First-principles data

monoclinic Mg3Se2Te (Cc), P at the Se position (site 1 of 2), sublattice concentration 1/16 | DFT-HSE06 | unit-cell parameter a: 7.454 Å | cell length b: 13.06 Å | length of lattice vector c: 7.429 Å | mean distance between the dopant and its 4 nearest neighbours: 2.572 Å | change in average atomic volume: -0.132 %
hexagonal Ti3Cu2In3 (P-62m) | DFT-r2SCAN | unit-cell parameter a: 7.168 Å | length of lattice vector c: 3.101 Å | calculated density: 7.403 g/cm3 | mean nearest-neighbor separation: 2.704 Å | mean In–neighbor distance (12 nearest neighbors): 2.968 Å
tetragonal Rh8Pt (I4/mmm) | DFT-r2SCAN | unit-cell parameter a: 8.097 Å | length of lattice vector c: 3.813 Å | calculated density: 13.53 g/cm3 | mean nearest-neighbor separation: 2.670 Å | shortest interatomic contact: 2.664 Å
rhombohedral Sr2PdZn (R3m) | DFT-r2SCAN | unit-cell parameter a: 4.427 Å | length of lattice vector c: 23.65 Å
Pd4Ga3Ge (R3) | DFT-r2SCAN | unit-cell parameter a: 6.983 Å | length of lattice vector c: 8.489 Å | calculated density: 9.831 g/cm3 | mean nearest-neighbor separation: 2.546 Å | mean Ge–neighbor distance (13 nearest neighbors): 2.836 Å
cubic YRuRhSn (F-43m) | DFT-r2SCAN | unit-cell parameter a: 6.581 Å | calculated density: 9.593 g/cm3 | mean nearest-neighbor separation: 2.850 Å | shortest interatomic contact: 2.850 Å
monoclinic ordered Mg0.75Zn0.25Cu2 (Cm), Pt at the Cu position (site 3 of 4), sublattice concentration 1/24 | DFT-r2SCAN | unit-cell parameter a: 8.470 Å | cell length b: 4.917 Å | length of lattice vector c: 8.457 Å | mean distance between the dopant and its 6 nearest neighbours: 2.540 Å | change in average atomic volume: 0.918 %
monoclinic ordered Ge0.75Si0.25 (P2_1/m) | DFT-r2SCAN | unit-cell parameter a: 6.524 Å | cell length b: 3.952 Å | length of lattice vector c: 6.835 Å
tetragonal Cu2MnGeS4 (I-42m), Cd at the Cu position, sublattice concentration 1/8 | DFT-r2SCAN | unit-cell parameter a: 5.425 Å | length of lattice vector c: 10.60 Å | mean distance between the dopant and its 4 nearest neighbours: 2.506 Å | change in average atomic volume: 2.627 %
hexagonal LaAuSi (P6_3/mmc), Cu at the Au position, 25% Cu-doped | DFT-r2SCAN | unit-cell parameter a: 4.329 Å | length of lattice vector c: 8.503 Å | mean distance between the dopant and its 3 nearest neighbours: 2.499 Å | change in average atomic volume: -1.788 %
monoclinic BaAg2SnS2Se2 (C2) | DFT-r2SCAN | unit-cell parameter a: 10.85 Å | cell length b: 7.396 Å | length of lattice vector c: 7.005 Å
tetragonal LaPdGa2Al4 (P4/mmm) | DFT-r2SCAN | unit-cell parameter a: 4.279 Å | length of lattice vector c: 8.224 Å
orthorhombic K3YB2O6 (Pnnm), Al at the B position, 12.5% Al-doped | DFT-HSE06 | unit-cell parameter a: 6.898 Å | cell length b: 9.422 Å | length of lattice vector c: 5.582 Å | mean distance between the dopant and its 3 nearest neighbours: 1.670 Å | change in average atomic volume: 2.396 %
orthorhombic Fe4Co3NiB4 (Amm2) | DFT-PBEsol | unit-cell parameter a: 6.978 Å | cell length b: 4.158 Å | length of lattice vector c: 7.028 Å
rhombohedral RuPtAl4 (R-3m) | DFT-r2SCAN | unit-cell parameter a: 4.135 Å | length of lattice vector c: 20.49 Å
Hf2Zr3C2N3 (R3m), F substituting for C (next to 3 Hf and 3 Zr), 1 in 8 | DFT-r2SCAN | unit-cell parameter a: 3.267 Å | length of lattice vector c: 40.01 Å | mean distance between the dopant and its 6 nearest neighbours: 2.448 Å | change in average atomic volume: 0.274 %
Hg2SnSiAs4 (I-4) | DFT-r2SCAN | unit-cell parameter a: 6.034 Å | length of lattice vector c: 11.54 Å
RhCr3S6 (R-3) | DFT-PBEsol | unit-cell parameter a: 5.741 Å | length of lattice vector c: 16.74 Å
orthorhombic Nb5Si2P (Fmmm), Ge at the Si position, sublattice concentration 1/8 | DFT-r2SCAN | unit-cell parameter a: 9.256 Å | cell length b: 9.253 Å | length of lattice vector c: 11.87 Å | mean distance between the dopant and its 9 nearest neighbours: 2.616 Å | change in average atomic volume: 0.400 %
trigonal Ru3Co2Ni (P3m1) | DFT-PBEsol | unit-cell parameter a: 2.625 Å | length of lattice vector c: 12.16 Å | calculated density: 10.98 g/cm3 | mean nearest-neighbor separation: 2.498 Å | shortest interatomic contact: 2.412 Å
tetragonal YCu4P2 (P4_2/mnm) | DFT-r2SCAN | unit-cell parameter a: 7.212 Å | length of lattice vector c: 3.777 Å
zirconium(I) chloride, nanosheet | DFT-r2SCAN | unit-cell parameter a: 3.350 Å | vertical height h between the lowest and highest atoms: 6.098 Å
triclinic ordered Ge0.4Si0.6C (P1), Ga at the Ge position (next to 1 C), sublattice concentration 1/8 | DFT-r2SCAN | unit-cell parameter a: 3.051 Å | cell length b: 4.510 Å | length of lattice vector c: 8.549 Å | mean dopant–nearest-neighbour distance: 1.984 Å | change in average atomic volume: -0.193 %
trigonal niobium(II) sulfide (P3m1), Sc at the Nb position, sublattice concentration 1/18 | DFT-r2SCAN | unit-cell parameter a: 3.308 Å | length of lattice vector c: 3.315 Å | mean distance between the dopant and its 6 nearest neighbours: 2.539 Å | change in average atomic volume: 0.562 %
rhombohedral TlCu2InCl6 (R-3), Sn at the In position, sublattice concentration 1/4 | DFT-r2SCAN | unit-cell parameter a: 6.703 Å | length of lattice vector c: 21.69 Å | mean distance between the dopant and its 6 nearest neighbours: 2.703 Å | change in average atomic volume: 1.533 %
monoclinic Ge2BiSb3Te8 (Cm), Pb at the Sb position (site 2 of 3), sublattice concentration 1/9 | r²SCAN+rVV10 | unit-cell parameter a: 7.403 Å | cell length b: 4.255 Å | mean distance between the dopant and its 6 nearest neighbours: 3.166 Å | change in average atomic volume: -0.268 %
orthorhombic Cs2ZnSi (Cmcm), Ga at the Zn position, sublattice concentration 1/8 | DFT-r2SCAN | unit-cell parameter a: 11.65 Å | cell length b: 8.061 Å | length of lattice vector c: 6.432 Å | mean distance between the dopant and its 2 nearest neighbours: 2.339 Å | change in average atomic volume: -0.915 %
hexagonal Rb6HgS4 (P6_3mc) | DFT-r2SCAN | unit-cell parameter a: 10.39 Å | length of lattice vector c: 8.016 Å
GeC (P-6m2), Ga substituting for Ge (3-fold site), 1 in 16 | DFT-r2SCAN | unit-cell parameter a: 3.217 Å | length of lattice vector c: 10.84 Å | mean distance between the dopant and its 3 nearest neighbours: 1.999 Å | change in average atomic volume: 0.111 %
tetragonal ordered BeSn0.5Si0.5P2 (I-4), Ga at the Si position, sublattice concentration 1/5 | DFT-r2SCAN | unit-cell parameter a: 5.268 Å | length of lattice vector c: 10.56 Å | mean distance between the dopant and its 4 nearest neighbours: 2.357 Å | change in average atomic volume: 0.436 %
beta-GaSe (P63/mmc), Fe substituting for Se, 1 in 16 | r²SCAN+D3(BJ) | unit-cell parameter a: 3.740 Å | length of lattice vector c: 15.63 Å | mean distance between the dopant and its 3 nearest neighbours: 2.554 Å | change in average atomic volume: -3.752 %
orthorhombic MoNiSi (Pnma) | DFT-r2SCAN | unit-cell parameter a: 6.009 Å | cell length b: 3.583 Å | length of lattice vector c: 6.997 Å | calculated density: 8.058 g/cm3 | mean nearest-neighbor separation: 2.362 Å | shortest interatomic contact: 2.264 Å